Computed values

compound  space group  case  theory  remark  result
trigonal GeBi₃SbS₇  P3m1  -  rev-vdW-DF2  -  hole mass (harmonic mean over directions) 0.409 m_e
orthorhombic Pb₄SSe₂Te  Pmm2  (001) in-plane biaxial strain of -4.5%  rev-vdW-DF2  doubtful  hole mass (harmonic mean over directions) 0.185 m_e
tetragonal beryllium mercury oxide Be₃HgO₄  I4̄2m  -  revPBE  doubtful  hole mass (harmonic mean over directions) 1.962 m_e
rhombohedral indium gallium aluminum oxide InGa₂AlO₆  R3  -  GGA-PBEsol  -  hole mass (harmonic mean over directions) 1.613 m_e
monoclinic GeSi₂O₆  C2  +1% (001) biaxial strain, out-of-plane dimension fixed  r²SCAN  doubtful  hole mass (harmonic mean over directions) 3.264 m_e
AlN  F-43m  +1% biaxial strain in the (111) plane  PW91  -  hole mass (harmonic mean over directions) 0.654 m_e; energy relative to the unstrained cell 3.070 meV/atom; mean in-plane stress, positive in tension 4.664 GPa
trigonal Ge₂As₂Te₅  P3̄m1  under uniaxial strain of +2% in the [112̄0] direction  rev-vdW-DF2  doubtful: the gap is so narrow that the bands may be inverted  hole mass (harmonic mean over directions) 0.160 m_e
Cs2CdSeSO6  R3m  at 1.5 GPa  r²SCAN  doubtful  hole mass (harmonic mean over directions) 6.872 m_e
Y2GeSnO7  Cm  -  GGA-PBE  doubtful  hole mass (harmonic mean over directions) 2.405 m_e
ZnPtF6  R-3  -1% uniaxial strain along [11-20]  GGA-PBEsol  doubtful  hole mass (harmonic mean over directions) 3.177 m_e
monoclinic ZrHf₂GeSi₂N₈  C2  under uniaxial strain of +2% in the [010] direction  vdW-DF-cx  doubtful  hole mass (harmonic mean over directions) 2.162 m_e
Zr2S3Se  P3m1  -  PBE+SOC  doubtful: the gap is so narrow that the bands may be inverted  hole mass (harmonic mean over directions) 0.277 m_e